Calculated properties

Formula	System	Functional	Remark	Bond length O-Ru [Å]	Bond length O-Ga (to the surface) [Å]	Height above the adsorbate-free surface's top heavy atom [Å]
clean GaN(10-10) surface	O atom (in O4Ru; bonded to Ru, and to Ga of the surface) of reacted RuO4 (split into O3Ru (on Ga and N) and O (on Ga)), surface coverage 1.01 nm⁻²	r²SCAN+rVV10	other products may be lower	1.80	1.98	1.6